DFT results

At the SevenNet-0 (machine-learned potential) level, anduoite (RuAs2) (uniaxial strain ∥ [010]: +0.5%) shows a softest optical mode frequency at q = 0 (negative if unstable) of 64.24 cm-1.
At the DFT (PBE) level, RuSTe (Cm) shows a mean atomic volume of 21 A^3/atom.
According to DFT (PBEsol), LiSrLaSn3O9 (P3m1) has a computed minimum direct band gap of 0.692 eV.
According to EAM (force field), CoPt7Ni6 (C2/m) (remark: without LO-TO splitting) has an ω_max(Γ) of 245 cm-1.
According to HSEsol, LiTa2O5 (Pmmn) has a computed Eg of 0.0 eV.
According to MACE-MPA-0 (machine-learned potential), La2MnAl8 (P4/mmm) (remark: without LO-TO splitting) has an ω_max(Γ) of 304 cm-1.
According to MS2, a 2D slab of CuO (lattice parameters set to SnO values) has an electronic density of states near the Fermi level (within about 0.4 eV) of 0.420 states/eV per atom.
According to DFT (PBEsol), CoNiZnSn (P4mm) ((001) biaxial strain, ε = +2.4%) has a computed Eg of 0.0 eV.
According to DFT (PBE), SrPbTiSnO6 (R3m) (-0.75% uniaxial strain along [0001]) has an electron effective mass m* of 0.79 m₀.
According to HSE06@PBE, HfZrO4 (Pc) has a computed minimum direct band gap of 6.268 eV.
According to Stillinger-Weber (force field), Cd2SSe (P3m1) (uniaxial strain ∥ [0001]: +0.5%) has a softest optical mode frequency at q = 0 (negative if unstable) of 84.50 cm-1.
According to DFT (PBE), Sc2InAlN4 (P2/m) ((010) biaxial strain, ε = -2%) has a distance from nitrogen to the furthest atom in its first coordination sphere of 2.285 Å and a strain along the (010) plane normal of 1.124 %.
At the GLLB-SC level, PbSn3O4 (Cm) shows a computed minimum direct band gap of 2.667 eV.
According to SevenNet-0 (machine-learned potential), BaSrHf2O6 (P4/mmm) (uniaxial strain ∥ [010]: -1%) has a mean atomic volume of 14 A^3/atom.
At the PET-OMAD-S (machine-learned potential) level, CsAu3NI (P3m1) shows a softest optical mode frequency at q = 0 (negative if unstable) of 28.02 cm-1.
According to PET-MAD-S 1.6 (machine-learned potential), BePbAs2 (R3m) has a G_VRH of 34.38 GPa, an aggregate Young's modulus Y (VRH) of 85.87 GPa, a c11 of 105.2 GPa, a c12 of 29.80 GPa, a c13 of 29.92 GPa and a c33 of 124.4 GPa.
At the DFT (PBE) level, IrIn6Ge2O8 (Fm-3m) shows a lattice parameter along the a axis of 10.25 Å, a ρ_calc of 7.129 g/cc and an average nearest-neighbor distance of 2.065 Å.
According to MS2, K2InBO4 (F-43m) has an electron effective mass m* of 0.40 m₀.
At the MACE-MPA-0 (machine-learned potential) level, InGaAs2 (P3m1) ((0001) biaxial strain, ε = -0.8%) shows an E_strained − E_unstrained of 1.230 meV per atom and a mean biaxial stress (tension positive) of -0.930 GPa.
According to DFT (PBEsol), Co3NiSi8 (C2/m) (uniaxial strain ∥ [001]: -2.4%) has a mean atomic volume of 12 A^3/atom.
At the PET-MAD-S 1.6 (machine-learned potential) level, Hf5C2N3 (R-3m) shows a B0 of 219 GPa.
At the DFT (PBEsol) level, Ir2Ni2SiGe3 (Pm) shows a lattice parameter along the a axis of 5.418 Å, a cell parameter along the b axis of 3.465 Å, a lattice constant c of 5.952 Å, a ρ_calc of 11.11 g/cc, an average nearest-neighbor distance of 2.370 Å and a conventional unit-cell parameter β of 90.24 degrees.
At the DFT (PBE) level, CuGaS2 (P3m1) ((10-10) biaxial strain, ε = -2%) shows an E_strained − E_unstrained of 5.980 meV per atom and a mean biaxial stress (tension positive) of -2.507 GPa.
According to GLLB-SC, ZrSnGeSi3N8 (R3m) (+2.4% uniaxial strain along [0001]) has an electron effective mass m* of 0.20 m₀.
At the RPBE level, PtCoAl4 (I422) (remark: without LO-TO splitting) shows an ω_max(Γ) of 351 cm-1.
At the DFT (PBE) level, Al3PAs2 (P3m1) shows a ΔHf of -0.5 eV per atom.
According to DFT (PBE), a sheet of In2GaTe3 (on the lattice of In2GaSe3) has an EA of 3.7 eV.
At the AM05 level, Fe2Pt3Ni3 (P4mm) (remark: doubtful: it includes the strain energy of another functional's geometry) shows a ΔHf of -0.1 eV per atom.
According to HSE03, Cd3Al2SnO8 (Cm) has a computed minimum direct band gap of 2.321 eV.
According to EAM (force field), Ru ((11-20) biaxial strain, ε = -1.2%) (remark: without LO-TO splitting) has an ω_max(Γ) of 301 cm-1.
At the r2SCAN+D3(BJ) level, Ta2Nb3As5 (C2/m) shows an electronic density of states near the Fermi level (within about 0.2 eV) of 0.544 states/eV per atom.
At the DFT (PBEsol) level, InAlP2 (P3m1) shows a mean atomic volume of 23 A^3/atom.